We ran MACE-MPA-0 (machine-learned potential) on tetragonal KLaSn2O6 [P4/mmm] (-0.8% biaxial strain in the (100) plane) and found that its energy relative to the unstrained cell is 1.795 meV/atom and its mean in-plane stress, positive in tension is -2.650 GPa. We ran PET-OMAD-S (machine-learned potential) on orthorhombic ordered Hf0.5Zr0.5O2 [Pmmn] (+0.75% biaxial strain in the (001) plane) and found that its energy relative to the unstrained cell is 2.107 meV/atom and its mean in-plane stress, positive in tension is 4.067 GPa.